Calculated properties

Task: estimate the BEEF-vdW on rev-vdW-DF2 geometries result for an ordered monolayer of the amine C4H11N (R-NH2 → RNH2*, R = butyl) on HfO2(-111) (monoclinic, clean surface) (Γ = 2.29 molecules nm⁻², 1/cell) (remark: this kind of calculation missed its lab check; such changes were mostly too negative).
Answer: change in work function on coating (the step in the vacuum level, with no band bending) -1.40 eV

Task: estimate the optB88-vdW on rev-vdW-DF2 geometries result for an ordered monolayer of the thiol C6H5F9S (R-SH → RS* + ½ H2, R = 1H,1H,2H,2H-perfluorohexyl) on bare W(110) (3.54 molecules per nm², 1 per cell) (remark: this kind of calculation missed its lab check; such changes were mostly too negative; noisy by about 0.05 eV).
Answer: change in work function on coating -0.22 eV

Q: What does rev-vdW-DF2 give for an ordered monolayer of the phosphonic acid C6H6F9O3P (R-PO(OH)2 → RPO3H* + ½ H2, R = 1H,1H,2H,2H-perfluorohexyl) on pristine (110) facet of Mo (Γ = 2.86 molecules nm⁻², 1/cell) (remark: this kind of calculation missed its lab check; such changes were mostly too negative)?
A: The change in work function on coating is -0.79 eV.

Q: What does optB88-vdW on rev-vdW-DF2 geometries give for an ordered monolayer of the amine C6H7N (R-NH2 → RNH2*, R = phenyl) on bare Cu2O(111) (3.23 molecules per nm², 1 per cell) (remark: this kind of calculation missed its lab check; such changes were mostly too negative; a non-stoichiometric surface may be more stable; includes a rearrangement of the surface)?
A: The change in work function on coating (the step in the vacuum level, with no band bending) is -1.91 eV.

Q: What does BEEF-vdW on rev-vdW-DF2 geometries give for an ordered monolayer of the phosphonic acid C12H27O3P (R-PO(OH)2 → RPO3* + H2, R = dodecyl) on bare Au(111) (3.92 molecules per nm², 2 per cell) (remark: this kind of calculation missed its lab check; such changes were mostly too negative; without the herringbone reconstruction)?
A: The change in work function on coating is 0.35 eV.

Q: What does rev-vdW-DF2 give for an ordered monolayer of the phosphonic acid C6H7O3P (R-PO(OH)2 → RPO3H* + H*, R = phenyl, H* on a surface anion) on bare (0001)-oriented α-Al2O3 substrate (Γ = 2.56 molecules nm⁻², 1/cell) (remark: this kind of calculation missed its lab check; such changes were mostly too negative; protons moved, so the layer isn't quite the equation's product; includes a rearrangement of the surface)?
A: The change in work function on coating (the step in the vacuum level, with no band bending) is -0.55 eV.

Task: estimate the rev-vdW-DF2 result for an ordered monolayer of the phosphonic acid C10H6F17O3P (R-PO(OH)2 → RPO3* + H2, R = 1H,1H,2H,2H-perfluorodecyl) on pristine (100) facet of Cu (Γ = 2.63 molecules nm⁻², 1/cell) (remark: this kind of calculation missed its lab check; such changes were mostly too negative).
Answer: change in work function on coating 1.57 eV

Task: estimate the r2SCAN+rVV10 on rev-vdW-DF2 geometries result for an ordered monolayer of the carboxylic acid C5H10O2 (R-COOH → RCOO* + ½ H2, R = butyl) on pristine (0001) facet of Ru (Γ = 3.97 molecules nm⁻², 1/cell) (remark: this kind of calculation missed its lab check; such changes were mostly too negative).
Answer: change in work function on coating -1.66 eV

Task: estimate the rev-vdW-DF2 result for an ordered monolayer of the carboxylic acid C19H38O2 (R-COOH → RCOO* + ½ H2, R = octadecyl) on pristine (111) facet of Ag (Γ = 4.63 molecules nm⁻², 1/cell) (remark: this kind of calculation missed its lab check; such changes were mostly too negative).
Answer: change in work function on coating -0.50 eV

Q: What does optB88-vdW on rev-vdW-DF2 geometries give for an ordered monolayer of the amine C4H11N (R-NH2 → RNH2*, R = butyl) on WO3(001) (monoclinic, clean surface) (Γ = 1.84 molecules nm⁻², 1/cell) (remark: this kind of calculation missed its lab check; such changes were mostly too negative)?
A: The change in work function on coating (the step in the vacuum level, with no band bending) is -1.33 eV.

Task: estimate the rev-vdW-DF2 result for an ordered monolayer of the aminosilane C22H49NSi (O-H* + R-SiMe2(NMe2) → O-SiMe2R* + HNMe2, R = octadecyl) on α-quartz SiO2(0001) with 9.7 geminal silanols per nm² (3.25 molecules per nm², 2 per cell) (remark: this kind of calculation missed its lab check; such changes were mostly too negative).
Answer: change in work function on coating (the step in the vacuum level, with no band bending) -1.24 eV

Task: estimate the optB88-vdW on rev-vdW-DF2 geometries result for an ordered monolayer of the amine C18H39N (R-NH2 → RNH2*, R = octadecyl) on clean (101) facet of anatase-phase TiO2 (Γ = 2.58 molecules nm⁻², 1/cell) (remark: this kind of calculation missed its lab check; such changes were mostly too negative).
Answer: change in work function on coating (the step in the vacuum level, with no band bending) -1.81 eV

Q: What does BEEF-vdW on rev-vdW-DF2 geometries give for an ordered monolayer of the phosphonic acid C12H27O3P (R-PO(OH)2 → RPO3H* + ½ H2, R = dodecyl) on bare Ta(110) (3.72 molecules per nm², 2 per cell) (remark: this kind of calculation missed its lab check; such changes were mostly too negative)?
A: The change in work function on coating is -2.65 eV.

Task: estimate the BEEF-vdW on rev-vdW-DF2 geometries result for an ordered monolayer of the thiol C6H6S (R-SH → RS* + ½ H2, R = phenyl) on pristine (111) facet of Pt (Γ = 5 molecules nm⁻², 2/cell) (remark: this kind of calculation missed its lab check; such changes were mostly too negative).
Answer: change in work function on coating -2.28 eV

Task: estimate the rev-vdW-DF2 result for an ordered monolayer of the thiol C11H24S (R-SH → RS* + ½ H2, R = undecyl) on bare TiN(100) surface (Γ = 3.2 molecules nm⁻², 2/cell) (remark: this kind of calculation missed its lab check; such changes were mostly too negative).
Answer: change in work function on coating 0.72 eV

Q: What does optB88-vdW on rev-vdW-DF2 geometries give for an ordered monolayer of the phosphonic acid C2H7O3P (R-PO(OH)2 → RPO3H* + ½ H2, R = ethyl) on pristine (0001) facet of Co (Γ = 4.76 molecules nm⁻², 1/cell) (remark: this kind of calculation missed its lab check; such changes were mostly too negative; noisy by about 0.05 eV)?
A: The change in work function on coating is -1.65 eV.